{"formula": "calcium selenate", "sg": "No. 88", "xc": "hybrid DFT (HSE06)", "calculated energy band gap [eV]": 5.90}
{"formula": "CaCrP", "sg": "No. 62", "xc": "DFT (r2SCAN)", "ΔEf [eV per atom]": -0.84}